{"compound": "Ta2Ge", "space_group": "Pnma", "system": "Al dopant on a Ge site (Al_Ge), substitution level 1/8", "method": "r²SCAN+SOC", "density of states within about 0.4 eV of the Fermi level [states/eV per atom]": 0.299}
{"compound": "(101) BaMn2Bi2 surface", "space_group": "I4/mmm", "system": "8.6 Å thick film", "method": "PBEsol", "remark": "not the ground state", "mean distance to the nearest neighbour [Å]": 2.829, "distance between the film's outermost nuclei [Å]": 7.518, "shortest distance between two atoms [Å]": 2.647}
{"compound": "Cd5STe3Se", "space_group": "Pm", "method": "PBEsol", "volume [Å³ per atom]": 31}
{"compound": "Au14ZnIn", "space_group": "P4/mmm", "system": "Pd dopant on an Au site (Pd_Au) (site 2 of 5), substitution level 1/28", "method": "r2SCAN", "lattice constant a [Å]": 5.861, "lattice constant c [Å]": 8.116, "mean distance from the doped site to its 12 nearest neighbours [Å]": 2.910, "change in volume per atom [%]": -0.539}
{"compound": "In3S4", "space_group": "I41/amd", "system": "Sn dopant on an In site (Sn_In) (6-fold site), substitution level 1/12", "method": "MS1", "remark": "doubtful: it includes the strain energy of another functional's geometry", "substitution energy [eV]": 0.2}
{"compound": "NaIBr3", "space_group": "P-1", "system": "(100) surface, 11.1 Å film", "method": "HSE06", "ionization potential [eV]": 7.0}
{"compound": "LaVOSe2", "space_group": "C2/m", "method": "HISS", "largest spin moment on one atom [μB]": 1.960}
{"compound": "Ca2SnO4", "space_group": "Pbam", "system": "P dopant on an O site (P_O) (4-fold site), substitution level 1/16", "method": "MACE-MPA-0 (machine-learned potential)", "substitution energy [eV]": 5.7}